Crystal	Space group	System	Functional	Remark	Result
WMo₁₁	#71	neutral Mo-site vacancy (V_Mo) (site 2 of 5), 24-atom cell	r²SCAN	-	density of states within about 0.4 eV of the Fermi level 0.635 states/eV per atom
VCrPt6	P4/mmm	-	r²SCAN	-	density of states within about 0.4 eV of the Fermi level 0.918 states/eV per atom; spin polarisation near the Fermi level 50.30 %; largest spin moment on one atom 3.352 μB
Zr₄P₃S	#166	-	HSEsol	-	density of states within about 0.4 eV of the Fermi level 0.364 states/eV per atom
ScCu₂Zn₁₀	#2	neutral B in an interstitial position (Bᵢ), 26-atom cell	AM05	-	density of states within about 0.4 eV of the Fermi level 0.249 states/eV per atom
MoAlB₄	#71	F dopant on a B site (F_B), 1 in 16	GGA-PBEsol	-	density of states within about 0.4 eV of the Fermi level 0.255 states/eV per atom
Ru2CoCu4Al	R3m	-	r²SCAN	-	density of states within about 0.4 eV of the Fermi level 0.544 states/eV per atom; spin polarisation near the Fermi level -7.18 %; largest spin moment on one atom 2.108 μB
TaRhCu₂	#119	neutral Rh-on-Ta antisite (Rh_Ta), 36-atom cell	GGA-PBEsol	-	density of states within about 0.4 eV of the Fermi level 0.537 states/eV per atom
TiTa₂Nb₃C₃	#146	Zr dopant on a Ti site (Zr_Ti), 1 in 4	r²SCAN	-	density of states within about 0.4 eV of the Fermi level 0.504 states/eV per atom
Nb10Ge7	P-31m	neutral Nb vacancy (site 2 of 3), 34-atom cell	HSE	-	density of states within about 0.4 eV of the Fermi level 0.425 states/eV per atom
HfZrCN	#156	neutral N-site vacancy (V_N) (next to 6 Zr), 32-atom cell	GGA-PBEsol	-	density of states within about 0.4 eV of the Fermi level 0.264 states/eV per atom
Ti₅Sn₃	#193	Au dopant on a Sn site (Au_Sn), 1 in 12	r²SCAN	-	density of states within about 0.4 eV of the Fermi level 0.841 states/eV per atom
NbSe₂	#194	-	HSE06+D3(BJ)	doubtful: the cell's symmetry or starting geometry may have kept it from a lower structure	density of states within about 0.4 eV of the Fermi level 0.491 states/eV per atom
Ti₃Mo₂Ni	#123	Ta dopant on a Mo site (Ta_Mo), 1 in 8	HSE	-	density of states within about 0.4 eV of the Fermi level 0.813 states/eV per atom
Pd₃CuZn₂	#123	neutral Pd-site vacancy (V_Pd) (next to 4 Cu, 6 Pd and 4 Zn), 24-atom cell	r2SCAN-L	-	density of states within about 0.4 eV of the Fermi level 0.299 states/eV per atom
LaCuPdSb₂	#129	neutral Cu-on-Sb antisite (Cu_Sb) (4-fold site), 40-atom cell	vdW-DF3-opt2	-	density of states within about 0.4 eV of the Fermi level 0.417 states/eV per atom
Co₂Al	#140	-	GGA-PBEsol	-	density of states within about 0.4 eV of the Fermi level 1.163 states/eV per atom; spin polarisation near the Fermi level -58.69 %; largest spin moment on one atom 1.122 μB
CaCuO₂	#65	-	HSE12s+SOC	-	density of states within about 0.4 eV of the Fermi level 0.146 states/eV per atom
V5W11	P4/mmm	neutral W vacancy (site 4 of 4), 32-atom cell	HSE	-	density of states within about 0.4 eV of the Fermi level 0.495 states/eV per atom
AgSn2InTe4	P2/m	-	HSE	-	density of states within about 0.4 eV of the Fermi level 0.312 states/eV per atom
Pd₃Au₇	#12	Pt dopant on an Au site (Pt_Au) (site 3 of 4), 14.3% Pt	LDA	-	density of states within about 0.4 eV of the Fermi level 0.631 states/eV per atom
Ti6PtSn2	P-62m	-	SCAN	-	density of states within about 0.4 eV of the Fermi level 0.996 states/eV per atom
CaAuBi	F-43m	-	HSE12s	-	density of states within about 0.4 eV of the Fermi level 0.086 states/eV per atom
Be12Au	I4/mmm	-	optB88-vdW	-	density of states within about 0.4 eV of the Fermi level 0.233 states/eV per atom
RhPt₂Sn₄	#12	-	GGA-PBEsol	-	density of states within about 0.4 eV of the Fermi level 0.359 states/eV per atom
Sr₂CuSO₂	#71	-	r²SCAN	-	density of states within about 0.4 eV of the Fermi level 0.140 states/eV per atom
YAlGe	I4/mmm	neutral Y vacancy, 30-atom cell	r²SCAN	-	density of states within about 0.4 eV of the Fermi level 0.362 states/eV per atom
Cu3Au-type TiPt₃	-	Cd dopant on a Ti site (Cd_Ti), 1 in 8	HSE	doubtful	density of states within about 0.4 eV of the Fermi level 0.247 states/eV per atom
Pt₇Cu	#225	Re dopant on a Cu site (Re_Cu), 1 in 4	LDA	doubtful	density of states within about 0.4 eV of the Fermi level 1.171 states/eV per atom
NaIn₃	#221	neutral O in an interstitial position (Oᵢ), 32-atom cell	HSE	-	density of states within about 0.4 eV of the Fermi level 0.346 states/eV per atom
Mg₂Rh	#189	Li dopant on a Mg site (Li_Mg) (12-fold site), 1 in 18	r2SCAN+SOC	-	density of states within about 0.4 eV of the Fermi level 0.339 states/eV per atom
SrPdP	#194	As dopant on a P site (As_P), 1 in 8	vdW-DF3-opt1	doubtful	density of states within about 0.4 eV of the Fermi level 0.567 states/eV per atom
RhIn₆	#123	-	HLE17	-	density of states within about 0.4 eV of the Fermi level 0.484 states/eV per atom